Calculated properties

HISS predicts that interstitial H near the interface of HfO2/SiO2 on Si(001) (depth 0.2 Å in Si at interface 1 (top (001) Si face against SiO2), bonded to 2 Si in charge state +1 and to 1 Si in charge state -1) (remark: one site in one model; shallow levels aren't counted) has an energetically favored charge state with E_F at the VBM of silicon of 1 e and a charge state of lowest formation energy at the Si conduction band minimum of -1 e.
HISS predicts that interstitial H near the interface of Hf0.5Zr0.5O2/SiO2 on Si(001) (depth 6.5 Å in Si at interface 1 (top (001) Si face against SiO2), bonded to 2 Si in charge state +1 and to 1 Si in charge state -1) (remark: one site in one model; shallow levels aren't counted; its depth differs with its charge) has an energetically favored charge state with E_F at the VBM of silicon of 1 e and a charge state of lowest formation energy at the Si conduction band minimum of -1 e.
TASK predicts that a Si dangling bond (backed by three Si, a model of the Pb1 centre) with added S near the interface of SiO2 on (001) silicon (0.7 angstroms inside the silicon from interface 2) (remark: one site in one model; shallow levels aren't counted; a lower structure may be missing; the passivant also bonds to other atoms) has an energetically favored charge state with E_F at the VBM of silicon of 0.00 e and a charge state of lowest formation energy at the Si conduction band minimum of -1 e.
TASK predicts that nitrogen vacancy near the interface of silicon (001) with Si3N4 (0.1 angstroms inside the silicon from interface 1) (remark: one site in one model; shallow levels aren't counted) has an energetically favored charge state with E_F at the VBM of silicon of 1 e and a charge state of lowest formation energy at the Si conduction band minimum of -1 e.
r2SCAN predicts that an O vacancy near the interface of Al2O3 on Si(001) (1.4 Å into the amorphous Al2O3 from interface 1, the upper (001) face of Si against Al2O3, at a site bonded to 2 Al + 1 Si) (remark: one site in one model; shallow levels aren't counted; a nearby site is lower; a lower state of another sort isn't counted) has an energetically favored charge state with E_F at the VBM of silicon of 1 e and a charge state of lowest formation energy at the Si conduction band minimum of 0.00 e.
TASK predicts that the H-decorated O vacancy close to the interface of HfO2 on Si(001) (0.3 Å into the amorphous HfO2 from interface 1, the upper (001) face of Si against HfO2) (remark: one site in one model; shallow levels aren't counted; the passivant doesn't stay bonded at the defect; includes a wider rearrangement of the stack; its depth differs with its charge) has an energetically favored charge state with E_F at the VBM of silicon of 3 e and a charge state of lowest formation energy at the Si conduction band minimum of -1 e.
r2SCAN predicts that a silicon vacancy (V_Si) in the vicinity of the Si(001)-Si4O5N2 interface (Δz = 3.3 Å into Si from interface 2, site with coordination 4 (all Si)) (remark: one site in one model; shallow levels aren't counted; includes a wider rearrangement of the stack; the carrier is trapped on other atoms nearby; probably a metastable form) has an energetically favored charge state with E_F at the VBM of silicon of 1 e and a charge state of lowest formation energy at the Si conduction band minimum of -2 e.